| compound | space group | case | method | remark | electron effective mass [m_e] |
|---|---|---|---|---|---|
| HfO3 | Cmcm | +1% biaxial strain in the (010) plane | LDA | - | 1.01 |
| BaSr2S3 | C2/m | - | r2SCAN | doubtful | 0.43 |
| beta-O | R3̄m | +2% biaxial strain parallel to (0001) | HSEsol | - | 2.73 |
| GaAl4AsSb4 | Imm2 | - | mBJ | doubtful | 0.16 |
| CsIrS2 | P63/mmc | - | WC | - | 0.38 |
| orthorhombic Mg₂Zn₅O₇ | Imm2 | Imm2 ordering, 29% unlike pairs | vdW-DF | - | 0.23 |
| Mg2AgAlTe4 | I-42m | -0.5% biaxial strain in the (100) plane | r2SCAN+rVV10 | - | 0.17 |
| C2H2N4O12 | P21/c | - | r2SCAN | - | 7.79 |
| rhombohedral CdZn₅S₆ | R3 | - | SOGGA | - | 0.16 |
| triclinic C₁₈H₁₂As₄ | P1̄ | - | rVV10 | doubtful: the cells may differ in a second way, such as a distortion that only some of them made, so their differences needn't come from the stated change | 0.76 |
| monoclinic B₂SbAs | Cm | under uniaxial strain of +2% in the [100] direction | r2SCAN-L | - | 0.30 |
| cubic MgSe₂ | Pa3̄ | constrained to the MgTe₂ lattice | PBEsol+SOC | - | 0.62 |
| N | Immm | - | MS0 | - | 2.27 |
| rhombohedral PAt₃ | R3̄ | +1.5% biaxial strain parallel to (0001) | TASK | - | 0.39 |
| triclinic C₅₄H₅₈Sn₂ | P1̄ | - | r2SCAN+D3(BJ) | - | 1.29 |
| rhombohedral SrPbCl₆ | R3̄m | - | LDA | - | 0.30 |
| monoclinic Pb₃Be₃S₂Se₄ | Cm | - | GLLB-SC | doubtful | 1.11 |
| tetragonal Cs₂GeCl₅Br | I4mm | uniaxial strain ∥ [001]: +3%, transverse dimensions constant | PBEsol | - | 0.58 |
| orthorhombic CS₂ | Pbcn | - | HSE12s | doubtful | 1.49 |
| orthorhombic BaPdS₂ | Cmcm | -1% biaxial strain parallel to (001) | optB88-vdW | doubtful: the gap is so narrow that the bands may be inverted | 0.53 |
| orthorhombic MnInSi | Pnma | - | r2SCAN+rVV10 | doubtful | 1.30 |
| triclinic RbKH₂S₂O₆ | P1 | under uniaxial strain of -1.5% in the [001] direction | PBEsol | - | 1.35 |
| hexagonal MgWN₂ | P6₃/mmc | - | PBEsol | doubtful | 0.64 |
| In3GaP4O16 | C2 | - | MN15-L | - | 0.30 |
| Cs3KAg2As2 | Pm | on the lattice of Cs3KAg2P2 | HSE06 | - | 0.40 |
| InGaS3 | P61 | -3% uniaxial strain along [0001] | PBEsol | - | 0.21 |
| cubic Cd₆TiO₈ | Fm3̄m | pressure: 4 GPa | HSE06 | - | 0.24 |
| monoclinic Mg₂Cu₄SiGeS₆Se₂ | Cm | pressure: 20 GPa | r2SCAN | - | 0.43 |
| B6P5As | Cm | - | r2SCAN | doubtful | 0.30 |
| rhombohedral YAgSTe | R3̄m | constrained to the YAuSTe lattice | r2SCAN+rVV10 | - | 0.72 |
| tetragonal Ta₄Os₂NiPdSn₄ | I4̄ | -1.5% biaxial strain parallel to (001) | r2SCAN | - | 0.62 |
| monoclinic C₃H₉ClSi | P2₁/m | - | HSE06+D3 | - | 0.55 |